Q: What does r2SCAN+SOC give for CaLa2Pt2PdSn3 (Amm2, orthorhombic) (remark: doubtful: it includes the strain energy of another functional's geometry)?
A: The E_f is -1.0 eV atom⁻¹.

Task: estimate the PET-OMat-S (machine-learned potential) result for RuCo3Cu (R3m, rhombohedral).
Answer: E_f 0.2 eV atom⁻¹

Task: estimate the PBEsol result for LaRhGe2 (Cmcm, orthorhombic).
Answer: E_f -0.9 eV atom⁻¹

Q: What does r2SCAN+SOC give for MgNb2S4 (Pnnm) (remark: doubtful: it includes the strain energy of another functional's geometry)?
A: The E_f is -1.5 eV atom⁻¹.

Task: estimate the HSE06 result for Ti3TaCo4Si4 (Pmm2, orthorhombic).
Answer: E_f -0.3 eV atom⁻¹

Q: What does HSE06 give for Ag2AlF5 (Immm, orthorhombic)?
A: The E_f is -2.5 eV atom⁻¹.

Task: estimate the PBEsol result for La2Ru4AlIn3B2 (I4mm, tetragonal).
Answer: E_f -0.4 eV atom⁻¹

Task: estimate the LDA result for Ta3NbIr8 (P1, triclinic) (remark: doubtful: it includes the strain energy of another functional's geometry).
Answer: E_f -0.6 eV atom⁻¹